DFT results

LiAg3Br4 (I-42m), Zn substituting for Li, 1 in 4; HSE06; calculated width of the largest electronic gap close to EF: 2.730 eV; calculated E_gap (HOMO-LUMO): 0.000 eV
CaMg2Zn9 (C2/m); GGA-PBEsol (remark: doubtful: it relaxed to a cell whose proportions differ from the given one's by over 8%); lowest zone-center optical phonon frequency (negative if imaginary): 76.96 cm⁻¹
AsTeU (P4/nmm), Bi_Te, 1 of 8 replaced; rMS-RPBEl; DOS near EF (about ±0.4 eV): 1.679 states/eV per atom; spin polarization near the Fermi level: 81.82 %; total spin magnetic moment of the cell: 18.14 Bohr magnetons; largest local spin magnetic moment μ_spin: 2.226 Bohr magnetons
Zr₄NiP (zirconium nickel phosphide) (P4/mcc), (1 0 1) facet, 6.1 Å thick layer; r²SCAN; DOS near EF (about ±0.2 eV): 1.026 states/eV per atom
VCrFeSi (vanadium chromium iron silicide) (F4̄3m), (1 1 0) facet, 4.0 Å thick layer; rMS-RPBEl (remark: doubtful); DOS near EF (about ±0.2 eV): 0.485 states/eV per atom; spin polarization near the Fermi level: -22.63 %; largest local spin magnetic moment μ_spin: 2.741 Bohr magnetons
ZrW₂MoSe₈ (zirconium tungsten molybdenum selenide) (Pmm2); optB88-vdW; DOS near EF (about ±0.4 eV): 0.312 states/eV per atom
Mg6Cd9Bi2Se13 (Cm), far pair; r²SCAN; calculated width of the largest electronic gap close to EF: 0.437 eV; calculated E_gap (HOMO-LUMO): 0.437 eV
Ca₂Al₂O₅ (calcium aluminum oxide) (Ima2), Sb_Ca, 1 of 8 replaced; r²SCAN; substitution energy E_sub: 7.2 eV